Formula	Case	Theory	Remark	Lattice thermal conductivity κL at room temperature in the mass-only approximation for defect scattering [W/(m K)]
3C-silicon carbide	beryllium dopant on a silicon site, net charge -1, 1 unpaired e⁻, 1E20 defects/cc, free-carrier scattering omitted	HSE06 (partly with r²SCAN force constants) + T-matrix and Boltzmann transport	the same calculation in r2SCAN missed its lab check on dopants that give free carriers; leaves out scattering by the defect's spin or reorientation; may not be converged in the phonon mesh; from a small supercell, whose images affect the defect strongly	442